We ran HISS on an N dangling bond (backed by two Si) with added OH near the interface of nitrided SiO2 on Si(001) (2.0 Å into the amorphous SiO2 from interface 2) (remark: one site in one model; shallow levels aren't counted; a lower structure may be missing) and found that its stable charge across the gap of Si is 0.00 e.